First-principles data

| formula | symmetry | case | theory | remark | result |
|---|---|---|---|---|---|
| Lu2YMg3 | P-3m1 | - | r2SCAN meta-GGA | - | energy of formation -0.07 eV per atom |
| Yb2InGe2 | P4/mbm | - | r2SCAN meta-GGA | - | density 8.89 g/cm³; energy above competing phases -31 meV/atom; cohesive energy 3.56 eV/atom; states at Fermi level 0.88 per eV per atom |
| WB3P5 | P63mc | compare: mixture | DFT-LDA | - | volume in LDA 12.76 Å³ per atom; formation energy in LDA -0.432 eV per atom |
| Zn$_2$(OH)$_4$·5H$_2$O | P1, #1 | - | r2SCAN+rVV10 | - | density 2.40 g/cm³; energy above competing phases 28 meV/atom; cohesive energy 3.60 eV/atom |
| CoAl3O6 | R3 | - | r2SCAN+U | - | energy of formation -2.83 eV per atom |
| NaMo$_2$F$_7$ | Fm-3m, #225 | - | r2SCAN+U | - | density 4.19 g/cm³; energy above competing phases 360 meV/atom |
| Be$_2$PdS$_3$ | P4$_2$/mmc, #131 | compare: mixture | DFT (PBEsol) | - | volume in PBEsol 15.51 Å³ per atom; formation energy in PBEsol -0.852 eV per atom |
| ThOF$_2$ | I4$_1$/amd, #141 | - | r2SCAN+rVV10, harmonic | - | lowest optical phonon at Γ (negative if imaginary) by r2SCAN 44 cm⁻¹; highest phonon at Γ without the LO shift by r2SCAN 594 cm⁻¹; lowest phonon among the waves that double the cell (negative if imaginary) by r2SCAN 22 cm⁻¹; most imaginary phonon (negative, or 0 if there is none) by r2SCAN 0 cm⁻¹; top of the phonon spectrum by r2SCAN 594 cm⁻¹; mean phonon frequency by r2SCAN 273 cm⁻¹ |
| KNdTe$_4$ | P4/nbm, #125 | - | HSE06 hybrid DFT | 4f levels left out | theoretical band gap 0.77 eV |
| AgTaO$_3$ | R-3, #148 | - | HSE06 hybrid DFT | - | theoretical band gap 3.95 eV |
| CrVO4-type GaPO4 | Cmcm | - | r2SCAN meta-GGA | - | shear modulus 83 GPa; Young's modulus 203 GPa |
| Zr$_2$Mo$_2$I$_5$Cl$_9$ | P1, #1 | - | r2SCAN+U | - | largest atomic moment 2.16 μB; magnetisation 0.00 T; lead of parallel spins over the best other order -109 meV per magnetic atom |
| TlTaCl6 | P-3m1 | - | DFT (PBE) | - | net moment 0.00 μB per atom |
| Rb$_2$SiAs$_2$ | Ibam, #72 | - | r2SCAN meta-GGA | - | energy of formation -0.58 eV per atom |
| SnP | P63/mmc | compare: mixture | LDA against the same mixture | - | energy in LDA above the mixture of its competing phases 147 meV per atom |
| Li6YScO6 | R3 | - | HSE06 hybrid DFT | - | theoretical band gap 6.52 eV |
| Y$_3$BiO$_4$I$_4$ | P4mm, #99 | - | r2SCAN+rVV10 | - | volume 23.8 Å³ per atom |
| NaLu2TaO6 | P21 | - | G0W0@r2SCAN (with r2SCAN's spin-orbit coupling added) | - | theoretical least direct gap by G0W0 with spin-orbit coupling 6.54 eV; theoretical excess of the least direct gap over the band gap by G0W0 with spin-orbit coupling 0.11 eV |
| Li7Pt2As3 | P-3m1 | - | r2SCAN meta-GGA | - | net moment 0.00 μB per atom |
| KAg5Nb2O8 | P-4 | - | r2SCAN meta-GGA | - | volume 16.9 Å³ per atom |
| LiHoSe$_2$ | R-3m, #166 | - | r2SCAN meta-GGA | - | density 5.98 g/cm³; energy above competing phases -56 meV/atom |
| Li2MgTi3O8 | R-3m | - | r2SCAN meta-GGA | - | volume 10.5 Å³ per atom |
| Rb$_2$KAg$_2$Cl$_5$ | Immm, #71 | - | r2SCAN+rVV10 | - | volume 28.8 Å³ per atom |
| LuBiCd$_2$O$_6$ | R-3, #148 | - | r2SCAN+rVV10 | - | volume 13.5 Å³ per atom |
| Cs3FeCl5 | Cmcm | - | r2SCAN+U | - | volume 32.2 Å³ per atom |
| Mn4Ni2RuPd | I4/mmm | - | r2SCAN meta-GGA | - | density 8.71 g/cm³; energy above competing phases 69 meV/atom; cohesive energy 4.32 eV/atom; states at Fermi level 0.70 per eV per atom |
| BrF$_5$ | I4, #79 | - | diffusion Monte Carlo on cohesion (with LDA's fixed nodes) | - | cohesive energy by diffusion Monte Carlo 1.75 eV per atom |
| NaH$_6$AsO$_6$ | R3, #146 | - | r2SCAN+rVV10 | - | energy of formation -1.28 eV per atom |
| BaPdGe | P2$_1$3, #198 | - | DFT (PBE) | - | volume 26.8 Å³ per atom |
| TlAuI$_4$ | P2$_1$/c, #14 | - | r2SCAN+rVV10 | - | energy of formation -0.28 eV per atom |
| 2H-WSeS | P6$_3$mc, #186 | - | r2SCAN+rVV10 | - | volume 19.3 Å³ per atom |
| CsHgScTe3 | Cmcm | - | HSEsol | - | volume 34.4 Å³ per atom |